At the r2SCAN ΔSCF on r2SCAN+rVV10 geometries level, a Si atom (in Cl4HOSi2; bonded to O, Cl and Si, and to O of the surface) of the adsorbed product of the step O-Si(SiCl3)Cl2* + H2O → O-Si(SiCl3)Cl(OH)* + HCl (earlier: Si2Cl6 binds at O-H and loses Cl as HCl; SiCl3 = trichlorosilyl) on amorphous InGaZnO4 with 6.9 OH per nm² (coverage 0.86 per nm²) (remark: its lab check passed, but had no case like this; one small patch, and a learned potential made the glass; the surface is metastable, as it has a lower form; the product may have lower forms) shows a Si 2p3/2 core ionization energy (relative to the vacuum level of the surface with no adsorbate, calibrated using one experimental peak) of 106.76 eV.